tin solute at the Σ5 (310)[001] coincidence-site-lattice symmetric tilt boundary in bcc molybdenum, A = 0.78 nm² per solute
functional: RPBE
remark: only its sign in r2SCAN was checked against measurements
Rice-Wang strengthening energy per solute atom (positive = strengthening, negative = embrittling), solute in its most stable site on either fracture surface: -2.12 eV

Al substituting for Ti at the coincidence interface of C54 TiSi2(001) with Ru(0001), one solute atom per 0.79 nm², matched at 1:3 surface cells, rotated by 29.9°, Ru strained by 2% and 1.4%, with a the shortest axis and c the longest
functional: r2SCAN
remark: this method missed its lab check; an idealized interface, with no sites tried inside the Ru; the conductor would break within itself first
Rice-Wang change in cleavage work per impurity atom (negative when embrittling), impurity left on the TiSi2 side of the cleaved interface: -0.28 eV
W_sep(segregated) − W_sep(clean) per unit area, solute on the TiSi2 fracture surface: -0.06 J m-2

C at the coincidence interface of Cu(111) with C-terminated 3C-SiC(-1-1-1), one solute atom per 0.72 nm², matched at 13:9 surface cells, rotated by 13.9°, SiC strained by -1.4% and -1.4%
functional: PBEsol
remark: the same calculation in r2SCAN missed its lab check; an idealized interface, with no sites tried inside the SiC; includes a transfer of charge that parted faces wouldn't have
Rice-Wang change in cleavage work per impurity atom (negative when embrittling), impurity left on the SiC side of the cleaved interface: -1.85 eV

O at the Σ5 symmetric tilt grain boundary on the (310) plane with [001] tilt axis in fcc Cu, A = 0.81 nm² per solute
functional: r2SCAN
remark: only its sign was checked against measurements
Rice-Wang strengthening energy per solute atom (positive = strengthening, negative = embrittling), solute in its most stable site on either fracture surface: -1.12 eV
change in ideal work of separation per area, solute in its most stable free-surface site on either side: -0.22 J m-2